Calculations on an O vacancy with added H near the interface of amorphous SiO2 on amorphous InGaZnO4 (0.8 Å into the amorphous InGaZnO4 from interface 1) with r2SCAN (remark: one site in one model; a lower structure may be missing; the passivant doesn't stay bonded at the defect; includes a wider rearrangement of the stack; not checked against measurements) yield a binding energy of H relative to interstitial H at 4.1 Å into the amorphous SiO2, positive for bound, EF at the a-InGaZnO4 VBM of 1.16 eV and a binding energy (positive if bound) relative to interstitial H 4.1 Å into the amorphous SiO2, Fermi level at the CBM of amorphous InGaZnO4 of 1.16 eV.